Compound	Symmetry	System	Functional	Remark	Result
Zr3Ti3Hg2	R32, rhombohedral	-	LDA	-	ΔHf -0.24 eV atom⁻¹
BiInS2Te	Imm2, orthorhombic	at a pressure of 2 GPa	LDA	doubtful	electron effective mass 0.82 mₑ
Cd3ZnS4	P-43m	-	LDA	without LO-TO splitting	maximum zone-center phonon frequency (no LO-TO splitting) 309 cm^-1
delta-TiH2	Fm-3m, cubic	(110)-plane biaxial strain: -2.25%	PBE	-	lowest zone-centre optic mode frequency (negative when imaginary) 1023 cm^-1